Task: estimate the r2SCAN+rVV10 result for hydroxylated rutile SnO2(110), with 4.7 terminal OH and 4.7 bridging OH per nm², after replacing 0.8 OH per nm² by Cl (1.29 nm² cell) (remark: sensitive to the slab's thickness).
Answer: surface-modification-induced change in vacuum level relative to the electrostatic potential at the slab center 0.19 eV

Task: estimate the r2SCAN-D4//ωB97X-D3(BJ) result for the gas-phase dissociation Zn(iPr) → Zn + iPr (remark: not checked against measurements).
Answer: bond dissociation energy (BDE) at 0 K 0.33 eV

Task: estimate the DFT-r2SCAN result for a native oxygen interstitial (O_i) in β-gallium oxide (charge 0, on the O site with 3 Ga at 1.84 to 1.94 Å, atom: O with 3 Ga at 1.84 to 1.92 Å, 2.5 Å from the defect).
Answer: ground-state Bader charge of O -1.28 e and change in O Bader charge relative to the perfect crystal 0.02 e

Q: What does ωB97M-V//ωB97X-D3(BJ) give for gaseous Ta(NtBu)(NEtMe)2 (name: (tert-butylimido)bis(ethylmethylamido)tantalum)?
A: The energy of the rearranged cation relative to the cation at the neutral geometry is -0.63 eV and the energy of the relaxed anion relative to the anion at the neutral geometry is -0.05 eV.